Simulation summary

Q: What does DFT-HSE06 give for the fluorine-on-oxygen substitutional defect in InGaZnO$_4$ (amorphous, low density, 5.53 g/cm³) (at an O site originally bonded to Zn at 1.84 Å, Zn at 1.87 Å, In at 2.11 Å) (remark: a learned potential made the glass; not checked against measurements; one site in one model; may include the glass's own relaxation; the ion has left its site, so it's more like an interstitial near a neutral vacancy; includes a lasting rearrangement of the glass)?
A: The (+/-) defect level below the bottom of the conduction band is -0.60 eV.